First-principles data

compound  space group  case  method  remark  energy of formation [eV]
Sn2Ge3SiN8  Imm2  neutral Sn vacancy, 28-atom cell, from the pure elements  r2SCAN meta-GGA  doubtful  6.20
TaRu3IrCo3  P-4m2  neutral Co vacancy (next to 4 Co, 4 Ir and 4 Ru), 32-atom cell, from the pure elements  DFT (PBEsol)  -  2.11
CdZn6Te7  #160  neutral point defect V(Zn) (site 1 of 6), 42-atom simulation cell, with respect to the elemental phases  PET-OMAD-S (machine-learned potential)  -  2.00
ordered In0.25Al0.75N  #38  neutral point defect V(Al) (site 1 of 2), 32-atom simulation cell, with respect to the elemental phases  r2SCAN meta-GGA  -  9.12
ordered Ga0.75Al0.25Se  #186  neutral point defect V(Se) (site 4 of 4), 48-atom simulation cell, with respect to the elemental phases  rVV10  -  2.64
In5Al2P4Sb3  Cm  neutral Al interstitial, 42-atom cell, from the pure elements  r2SCAN meta-GGA  -  2.52
NbNiSn  F-43m  neutral Nb vacancy, 24-atom cell, from the pure elements  HSE06 hybrid DFT  doubtful: it includes the strain energy of another functional's geometry  -1.22
TiCrAl6  P4/mmm  neutral Cr vacancy, 32-atom cell, from the pure elements  SCAN+rVV10  doubtful: it includes the strain energy of another functional's geometry  1.48
Sr3ScTa2O9  #164  neutral point defect Sc(Sr) (site 2 of 2), 30-atom simulation cell, with respect to the elemental phases  DFT-LDA  doubtful: it includes the strain energy of another functional's geometry  2.69
Al6PAs5  #5  neutral point defect V(Al) (site 1 of 3), 48-atom simulation cell, with respect to the elemental phases  DFT-LDA  doubtful: it includes the strain energy of another functional's geometry  4.81
ScAl5N6  #156  neutral point defect V(Al) (site 3 of 5), 48-atom simulation cell, with respect to the elemental phases  DFT (PBEsol)  doubtful  9.19
MoNi7  #225  neutral point defect Ni(Mo), 32-atom simulation cell, Ni-rich chemical potentials  optPBE-vdW  doubtful: it includes the strain energy of another functional's geometry  -0.44
HfSnPt2Se8  #12  neutral point defect V(Se) (site 2 of 4), 24-atom simulation cell, with respect to the elemental phases  r2SCAN+rVV10  -  2.09
NpB6  #123  neutral point defect V(B) (site 1 of 2), 28-atom simulation cell, B-rich chemical potentials  MACE-MPA-0 (machine-learned potential)  -  1.68
Cs2CaCd2Te4  #12  neutral point defect Cd(i), 36-atom simulation cell, with respect to the elemental phases  BEEF-vdW  doubtful: it includes the strain energy of another functional's geometry  1.35
IrPtCuAl  #216  neutral point defect V(Ir), 32-atom simulation cell, with respect to the elemental phases  PET-MAD-S 1.6 (machine-learned potential)  -  0.24